CrCo$_{4}$Ga$_{3}$ [Pmmm]; MACE-MPA-0 (machine-learned potential) (remark: without LO-TO splitting); ω$_{max}$(Γ): 257 cm^-1
La$_{4}$Ni$_{6}$Au$_{2}$SiGe$_{7}$ [I$\bar{4}$2m]; DFT (PBEsol) (remark: without LO-TO splitting); ω$_{max}$(Γ): 305 cm^-1
Sr$_{3}$Al$_{3}$Ge$_{2}$TaO$_{14}$ [P321]; SevenNet-0+D3(BJ) (machine-learned potential) (remark: without LO-TO splitting); ω$_{max}$(Γ): 840 cm^-1
C2N2O6S2 [C2/c], at 4.5 GPa; PET-OMat-S+D3(BJ) (machine-learned potential) (remark: without LO-TO splitting); ω$_{max}$(Γ): 1710 cm^-1
Y3Pt2Ag3 [P-62m]; SevenNet-0 (machine-learned potential) (remark: without LO-TO splitting); ω$_{max}$(Γ): 162 cm^-1
Pt$_{5}$Li$_{4}$ [I4/mmm]; PET-OMat-S (machine-learned potential) (remark: without LO-TO splitting); ω$_{max}$(Γ): 445 cm^-1
LiCd$_{2}$GaTe$_{4}$ [I$\bar{4}$]; DFT-LDA (remark: without LO-TO splitting); ω$_{max}$(Γ): 371 cm^-1
V3Rh2Pt [P4/mmm]; DFT (PBEsol) (remark: without LO-TO splitting); ω$_{max}$(Γ): 290 cm^-1
2H-LiTaSe$_{2}$; optB88-vdW (remark: without LO-TO splitting); ω$_{max}$(Γ): 412 cm^-1
Cd$_{3}$Ag$_{2}$Zn [Cmmm]; MACE-MPA-0 (machine-learned potential) (remark: without LO-TO splitting); ω$_{max}$(Γ): 127 cm^-1
Hf4Mo [R-3m]; hybrid DFT (HSE06) (remark: without LO-TO splitting); ω$_{max}$(Γ): 205 cm^-1
C$_{7}$H$_{7}$NO$_{3}$S [P$\bar{1}$], P = 2 GPa; PET-MAD-S 1.6+D3(BJ) (machine-learned potential) (remark: without LO-TO splitting); ω$_{max}$(Γ): 3244 cm^-1
MnFe$_{4}$Co$_{2}$Pt [I4/mmm]; MACE-MPA-0 (machine-learned potential) (remark: without LO-TO splitting); ω$_{max}$(Γ): 297 cm^-1
TiCoNiZn [F$\bar{4}$3m]; DFT (PBEsol) (remark: without LO-TO splitting); ω$_{max}$(Γ): 268 cm^-1
V$_{3}$FeN [Cmcm]; MACE-MPA-0 (machine-learned potential) (remark: without LO-TO splitting); ω$_{max}$(Γ): 460 cm^-1
In$_{4}$PSb$_{3}$ [R3m]; PET-OMat-S (machine-learned potential) (remark: without LO-TO splitting); ω$_{max}$(Γ): 279 cm^-1
Hf$_{3}$Ga$_{3}$Al$_{2}$ [Pmmm]; DFT (PBEsol) (remark: without LO-TO splitting); ω$_{max}$(Γ): 305 cm^-1
CsMnFeCl$_{6}$ [P312]; MACE-MPA-0 (machine-learned potential) (remark: not the ground state; without LO-TO splitting); ω$_{max}$(Γ): 254 cm^-1
BeZn$_{4}$S$_{3}$Se$_{2}$ [R3m]; MACE-MPA-0 (machine-learned potential) (remark: without LO-TO splitting); ω$_{max}$(Γ): 547 cm^-1
FrKCuAuTe$_{2}$ [P3m1]; PET-MAD-S 1.6 (machine-learned potential) (remark: without LO-TO splitting); ω$_{max}$(Γ): 143 cm^-1
In2ZrC [P63/mmc]; BEEF-vdW (remark: without LO-TO splitting); ω$_{max}$(Γ): 375 cm^-1
Hf$_{2}$Al [I4/mmm]; DFT (PBEsol) (remark: without LO-TO splitting); ω$_{max}$(Γ): 270 cm^-1
Pd$_{7}$PbP$_{2}$ [I4/mmm]; PET-OMat-S (machine-learned potential) (remark: without LO-TO splitting); ω$_{max}$(Γ): 302 cm^-1
TaWIrRh$_{5}$ [Amm2]; PET-OMat-S (machine-learned potential) (remark: without LO-TO splitting); ω$_{max}$(Γ): 249 cm^-1